Task: estimate the r²SCAN result for an O atom (bonded to 1 In, 1 Ga and 2 Zn; 3.39 Å from the defect) at interstitial H (charge -1; as a hydroxyl; nearest metals Ga at 2.6 Å, In at 2.9 Å, In at 3.0 Å, Ga at 3.8 Å and Zn at 3.8 Å) in a-InGaZnO4 at a low density of 4.75 g/cm³ (remark: not checked against measurements; a learned potential made the glass; metals trap two of the electrons, and in HSE06 such forms are almost never as stable as charge +1; without the cell's charged background, about 0.2 eV higher per unit of positive charge; with the core hole its sign may differ).
Answer: initial-state O 1s binding-energy shift (relative to its element's mean in the defect-free film) 0.34 eV and initial-state O 1s binding-energy shift (relative to the same atom without the defect) -0.41 eV